Q: What does r2SCAN ΔSCF on r2SCAN+rVV10 geometries give for a Cl atom (bonded to Ti, and to 3 Mo of the surface) of intact adsorbed TiCl4 on 0.5 ML O(3-fold hollow)/Mo(110)-(2×1) (adsorbate coverage of 0.89 per nm²) (remark: its lab check passed, but had no case like this; partly dissociated, with a bond stretched by over 18%; at best metastable, as a reacted form is lower)?
A: The Cl 2p3/2 core-level binding energy relative to EF (calibrated against one experimental peak) is 199.07 eV.